DFT results

When an N atom (in C6H17HfN2O; bonded to 2 C and Hf) of the adsorbed product of the step O-Hf(NEtMe)3* + H2O → O-Hf(NEtMe)2(OH)* + HNEtMe (earlier: Hf(NEtMe)4 binds at O-H and loses NEtMe as HNEtMe) on hydroxylated monoclinic HfO2(-111), with 2.3 terminal OH and 2.3 bridging OH per nm² (coverage 0.76 per nm²) is calculated with HSE06 ΔSCF on r2SCAN+rVV10 geometries (remark: not checked against measurements; the product may have lower forms), the core-level N 1s binding-energy shift (relative to N bonded to 2 C and Hf in gaseous Hf(NEtMe)4) is -0.14 eV. When the reaction SiHI* → SiI* + H* on Si-terminated CoSi2(111) is calculated with RPBE//rev-vdW-DF2, the activation barrier from the adsorbed reactant is 0.86 eV. When self-trapped holes (a peroxide at charge +2) in amorphous In-Ga-Zn oxide (In:Ga:Zn = 1:3:2) (on atoms within a few Å of an O site at the top of the valence band, originally bonded to Ga at 1.82 Å, Zn at 1.91 Å, Zn at 2.07 Å) is calculated with hybrid DFT (HSE06) (remark: a learned potential made the glass; not checked against measurements, and a related check on crystals missed; a single hole may be bound too weakly; one site in one model), the transition level below conduction band (+2/+1) is 1.71 eV, the transition level below conduction band (+1/0) is 2.52 eV, the transition level above valence band (+2/+1) is 1.23 eV and the transition level above valence band (+1/0) is 0.42 eV. We ran ωB97M-V//ωB97X-D3(BJ) on the gas-phase dissociation SiCpH → SiCp + H (remark: not checked against measurements) and found that its bond dissociation energy at 0 K is 3.15 eV. We ran r2SCAN+rVV10 on t-ZrO2 (space group P42/nmc) with uncompensated vacancies on 1.56% of the O sublattice (pseudomorphic to the polar phase's (001) plane biaxially strained by -2%, adopting its own minimum-energy orientation, Zr32O63 cell) (remark: this method missed its lab check) and found that its mean static permittivity (at fixed strain) is 39.2, its static permittivity normal to the film (at fixed strain, with its fourfold axis in the film's plane) is 53.4, its lowest principal static permittivity (at fixed strain) is 18.4, its middle principal static permittivity (at fixed strain) is 45.7 and its highest principal static permittivity (at fixed strain) is 53.4. We ran r2SCAN+rVV10//rev-vdW-DF2 on the reaction Al(CH3)2* → Al(CH3)* + CH3* on Al/Ni-terminated NiAl(110) precovered with 6.4 CH per nm² (0.94 nm² cell) (remark: this method puts whole depositions too far uphill; the layer rearranges into a lower form than its reference; the layer has a lower arrangement that the search missed) and found that its reaction energy (each species adsorbed separately) is 0.06 eV. When Ge-doped GaN (P63mc, 6.25% of N sites substituted, 2.7×10²¹ cm⁻³) (periodic charge-neutral doping, pristine r2SCAN lattice constants, SOC not included) is calculated with HSE06 on r2SCAN geometries (remark: not checked against measurements; the valence band edge is ill-defined), the calculated mean energy of the second-lowest minority-spin impurity band in the gap (above the valence band edge) is 1.27 eV, the calculated bottom of the second-lowest minority-spin impurity band in the gap (above the valence band edge) is 0.94 eV, the calculated top of the second-lowest minority-spin impurity band in the gap (above the valence band edge) is 2.94 eV, the filling of the second-lowest minority-spin impurity band in the gap is 89 %, the share on Ge of the second-lowest minority-spin impurity band in the gap is 33 % and the share on Ge's neighbors of the second-lowest minority-spin impurity band in the gap is 28 %. When an In atom (neighbours O at 2.07, 2.17, 2.18, 2.23, 2.26 and 2.35 Å; nearest metal Zn at 3.17 Å; 2.71 Å from the defect) at interstitial H (charge +1; as a hydroxyl; nearest metals In at 2.6 Å, In at 2.6 Å, In at 2.7 Å, Ga at 2.8 Å and In at 3.0 Å) in amorphous In-Ga-Zn-O (In:Ga:Zn = 4:2:3) is calculated with DFT (r2SCAN) (remark: not checked against measurements; a learned potential made the glass; without the cell's charged background, about 0.2 eV higher per unit of positive charge; with the core hole its sign may differ), the initial-state In 1s binding-energy shift (relative to its element's mean in the defect-free film) is 0.25 eV and the initial-state In 1s binding-energy shift (relative to the same atom without the defect) is 0.41 eV.